Simulation summary

Crystal; Symmetry; System; Functional; Remark; Result
ScFe6Ga6; C2/m; Si replacing Ga (Si_Ga) (site 2 of 3), substituted fraction x = 1/12; DFT (r2SCAN); -; substitutional energy -0.08 eV
Nb4B7C; P-6m2; -; HISS; doubtful: the cell and its end members may not have kept one structure; NbB2–NbC2 mixing energy (P63/mmc endmembers as reference) 4.096 meV per atom
Y5Ir2; C2/c; (001)-oriented surface, 3.5 Å thick; DFT (PBEsol); -; DOS near EF (about ±0.2 eV) 1.129 states/eV per atom
Rb5AuO2Po; P4/mmm; neutral Po vacancy (V_Po), supercell of 36 atoms; vdW-DF-cx; -; "theoretical widest DOS gap near the Fermi level EF 0.620 eV; theoretical highest occupied to lowest unoccupied eigenvalue gap 0.160 eV"